When the gas-phase dissociative ionization e⁻ + SnHEt2 → SnHEt⁺ + C2H5 + 2 e⁻ is calculated with r2SCAN-D4//ωB97X-D3(BJ) (remark: not checked against measurements), the thermochemical threshold energy at 0 K is 9.20 eV.

We ran rev-vdW-DF2 on SiH3I surface species on a CoSi2(111) slab with silicon termination and found that its Si-H bond length within the adsorbate is 1.49 Å and its Si-I bond length within the adsorbate is 2.48 Å.

We ran PBEsol + non-self-consistent spin-orbit coupling on rescaled r2SCAN geometries on a freestanding (110) thin film (t = 1.06 nm) of IrAl [Pm-3m, No. 221] (5 atomic layers, with 7.9 Cl atoms/nm² adsorbed in an ordered layer on the top face, 300 K, current along [1-10]) (remark: not checked against measurements; the adsorbed atoms are so close that they probably repel and overlap) and found that its ballistic conductance per width is 4.75 G₀/nm, its ballistic conductance per cross-sectional area is 0.348 ×10¹⁵ S/m², its ratio to the bulk's ballistic conductance per area is 1.14, its ratio to the bulk's conductivity (at the same constant relaxation time) is 0.756 and its ratio to the clean film's ballistic conductance (along the same crystal direction) is 0.914.

We ran PBEsol on r2SCAN geometries on cobalt diffusion by exchange with a vacancy in tantalum hemicarbide (Ta2C) [P-3m1, No. 164] (on Ta's site, paired with a vacancy of Ta) (remark: not checked against measurements; activation energies built on it missed their lab check) and found that its migration barrier (within the (001) plane) is 2.99 eV, its upper bound on the migration barrier (in all three dimensions) is 4.53 eV and its top of the highest hop in which the guest moves (above the lowest guest-vacancy pair) is 2.68 eV.

When interstitial H in beta-Ga2O3 [C2/m] is calculated with DD-RSH-CAM (remark: a lower state may be missing; a further charge may be stable; this method missed its lab check), the highest stable charge is 1 e and the lowest stable charge is -1 e.

We ran LC-ωPBE-D3(BJ)/SMD//B3LYP-D4 on the wet-etch step in which aqueous OH⁻ breaks the Si-C bond of the SiCN cluster model Si(NH2)3-CH2SiH3 (3 further explicit waters, etchant at 1 mol/L, associative path) (remark: this method missed its lab check) and found that its Gibbs energy barrier at 25 °C (largest rise from the reactants or any minimum reached first) is 120.1 kJ/mol and its log10 of the Eyring rate per bond in s⁻¹ (25 °C, 1 mol/L of etchant) is -8.2.

We ran r2SCAN + spin-orbit coupling on 1T-Nb2CS2 [P-3m1, No. 164] (r2SCAN structure) (remark: without dispersion, so weakly bound layers or chains may lie too far apart) and found that its ballistic conductance per area (across the (0001) plane) is 0.0811 ×10¹⁵ S/m², its ballistic conductance per area (across the (10-10) plane) is 0.468 ×10¹⁵ S/m², its ballistic conductance per area (across the (11-20) plane) is 0.477 ×10¹⁵ S/m² and its ballistic conductance per area (across the (10-11) plane) is 0.448 ×10¹⁵ S/m².

When an isolated Ga⁰–Ba⁰ atom pair (lowest electronic state found, relative to the separate atoms) is calculated with scalar-relativistic r2SCAN (remark: not checked against measurements), the interaction energy (0.3 Å apart) is 10167.9 eV, the interaction energy (0.35 Å apart) is 6877.7 eV, the interaction energy (0.4 Å apart) is 4796.4 eV, the interaction energy (0.45 Å apart) is 3365.7 eV, the interaction energy (0.5 Å apart) is 2429.4 eV and the interaction energy (0.6 Å apart) is 1363.5 eV.

We ran ωB97M-V//r2SCAN+rVV10 on the reaction Cl* + H* → HCl(g) (recombinative desorption; both atoms leave one Ge atom) with both atoms from the first of two neighbouring top atoms that aren't dimerised (GeH-Cl and GeH-H) on otherwise H-terminated Si(001)-(2×1) (2.36 nm² cell) (remark: r2SCAN+rVV10 missed its lab check on barriers) and found that its activation barrier is 2.19 eV and its reverse barrier (from the adsorbed products) is 0.79 eV.

We ran one-shot HSE06 on r2SCAN+rVV10 orbitals and geometries on an unsupported 8-cation-layer Hf0.5Zr0.5O2 (011) slab cleaved from the monoclinic P21/c phase (Hf and Zr in alternate planes, with 5 H2O taken up on each face per 38 Å² cell) (remark: not checked against measurements; some molecules are loosely bound and turn easily; sensitive to the arrangement of H) and found that its change in ionisation energy from the bare film (from the bulk band edge, mean of both faces) is -0.50 eV.

When the reaction [C11H19O2]* + Hf(NMe2)4 → NMe2* + [C11H19O2]Hf(NMe2)3* (Hf(NMe2)4 = tetrakis(dimethylamido)hafnium) at a full inhibitor layer of 2,2,6,6-tetramethyl-3,5-heptanedione (enol) (bound by Hthd + OH* → C11H19O2* + H2O; 1.4 per nm²), less one molecule per cell, on amorphous SiO2 with 4.1 OH per 100 Å² of surface (1.45 nm² cell, gas at 10 Pa) is calculated with transition-state theory on optB88-vdW//r2SCAN+rVV10 (remark: not checked against measurements; from a constrained structure, not a true saddle; one patch of a glass that a learned potential made; the slab has a lower form; with estimated vibrations), the log10 of the rate constant of the reaction from the adsorbed state in s⁻¹ (250 °C) is -7.9.

We ran PBEsol on rescaled r2SCAN geometries on a freestanding (10-10) thin film (t = 0.35 nm) of vanadium disilicide (VSi2) [P6222, No. 180] (5 atomic layers, both faces Si-terminated and cut 0.64 Å above the next Si layer) (remark: functionals differ widely on its moments) and found that its density of states at the Fermi level is 0.550 states/(eV atom).

When the gas-phase dissociation Ru(acac)(CO)⁺ → Ru(acac) + CO⁺ (acac: acetylacetonato) is calculated with ωB97M-V//ωB97X-D3(BJ) (remark: not checked against measurements; a ground state's spin is unsure), the dissociation energy at 0 K is 9.36 eV.

When the reaction O-H* + Mo(NtBu)2(NMe2)2 → O-Mo(NtBu)2(NMe2)* + HNMe2 (Mo(NtBu)2(NMe2)2 = bis(tert-butylimido)bis(dimethylamido)molybdenum) on native oxide of tungsten, modeled as amorphous WO3 with 4.1 OH per nm² (1.46 nm² cell) is calculated with HSE06-D3(BJ)//r2SCAN+rVV10 (remark: not checked against measurements; one patch of a glass that a learned potential made; other bonds change too; the product isn't quite the equation's), the reaction energy (from the separated reactants to the separated products) is -1.88 eV.

We ran r2SCAN+rVV10 on Cu(111) surface and found that its work function is 4.93 eV.

We ran detailed balance with unit sticking on rev-vdW-DF2 on c-C(CCH)CHCHCHCHCH/Mo(110) (remark: this method missed its lab check on binding energies) and found that its log10 of the desorption rate constant in s⁻¹ (200 °C) is -40.7, its log10 of the desorption rate constant in s⁻¹ (300 °C) is -30.2 and its log10 of the desorption rate constant in s⁻¹ (400 °C) is -22.8.